Lu3Si5N9O (Pbcm) by B3PW91 => calculated direct gap Eg,dir 4.855 eV
Zn2InSb2 (I4/mmm) by PET-MAD-S 1.6 (machine-learned potential) => volume per atom 25.0 Å^3/atom
Ga6TeSSe (Cm) by PET-OMat-S (machine-learned potential) => volume per atom 23.4 Å^3/atom
AlPb2TaO6 (I4/m), P = 6 GPa by PBEsol => volume per atom 11.7 Å^3/atom
W2VSnTe8 (P3m1) by rMS-RPBEl => density of states within about 0.4 eV of the Fermi energy 0.538 states/eV per atom, spin polarization near EF 18.36 %, maximum site-projected spin moment 1.504 Bohr magnetons
TiSnO4 (P212121) by HSEsol => calculated band-gap energy 4.42 eV
trinickel aluminide (Ni3Al) (I4/mmm) by rSCAN => density of states within about 0.2 eV of the Fermi energy 1.270 states/eV per atom, average electron speed at the Fermi level 1.824 10⁵ m/s
SrCu4Sn2 (I4/mcm), (001)-plane biaxial strain: +1.2% by HSE06 => density of states within about 0.4 eV of the Fermi energy 0.247 states/eV per atom, mean in-plane stress σ∥ (positive = tensile) 1.723 GPa
Rb2BaCd2S4 (C2/m) by PBEsol => volume per atom 29.8 Å^3/atom
Nb4MnRu (Amm2) by PBEsol => volume per atom 15.6 Å^3/atom
hexagonal diamond Si (P63/mmc), +1.5% shear strain between [11-20] and [0001] by GFN1-xTB (tight binding) (remark: doubtful) => electron effective mass m* 0.34 mₑ [measured: unstrained Si (phase not stated): electron mass = 0.19 m_e (lowest value of the anisotropic mass)]
Ba2FePbO6 (Fm-3m), at 6 GPa by PBEsol+DMFT (remark: not the ground state) => calculated band-gap energy 0.00 eV
GeTiO3 (Amm2) by PBEsol => calculated band-gap energy 1.82 eV
CaAg2SnS4 (I-42m) by HSE06 => ΔHf -0.78 eV/atom
Mg6Te5Se (C2/m) by r²SCAN-L (remark: doubtful) => electron effective mass m* 0.25 mₑ
In3BP4 (Imm2) by PBEsol => ΔHf 0.20 eV/atom
Ag3CuS2 (I41/a) by r²SCAN+D4 => electron effective mass m* 0.46 mₑ
AgAuIn4 (Pmma) by PBEsol => volume per atom 22.3 Å^3/atom
MoN (P63/mmc), +1.5% shear strain between [0001] and [11-20] by MACE-MPA-0 (machine-learned potential) => strain-induced change in total energy 1.359 meV per atom, shear stress σs 2.921 GPa
MnCo3Pd (Imm2) by MACE-MPA-0 (machine-learned potential) => lowest zone-centre optic mode frequency (negative when imaginary) 94.93 cm-1
PaRu2In (Fm-3m) by r²SCAN => polycrystalline longitudinal elastic wave velocity vl 4.340 km s⁻¹, S-wave velocity of the polycrystalline material 1.733 km s⁻¹, θD from the mean sound velocity 221.5 K
MgCd2HgTe4 (P3m1), P3m1 order with 10% unlike pairs by PBEsol => ΔHf -0.43 eV/atom
C3H9ClSi (P21/m), +1.8% shear strain between [001] and [010] by LDA => calculated band-gap energy 5.49 eV
C11H17NS3 (P1) by TASK => calculated direct gap Eg,dir 3.678 eV